Simulation summary

intermetallic Ca2CoIr in R3m by r2SCAN+rVV10 → plasma frequency 2.68 eV, r.m.s. Fermi speed 4.09 ×10⁵ m/s, bulk resistivity × electron mean free path 28.8 ×10⁻¹⁶ Ω m², ωp,min 1.18 eV, largest principal value of ωp 3.17 eV, ρλ along the most favorable axis 20.6 ×10⁻¹⁶ Ω m²
intermetallic Mg2NbPd8 in C2/m by r²SCAN → plasma frequency 3.05 eV, r.m.s. Fermi speed 3.09 ×10⁵ m/s, bulk resistivity × electron mean free path 19.3 ×10⁻¹⁶ Ω m², ωp,min 2.53 eV, largest principal value of ωp 3.52 eV, ρλ along the most favorable axis 15.3 ×10⁻¹⁶ Ω m²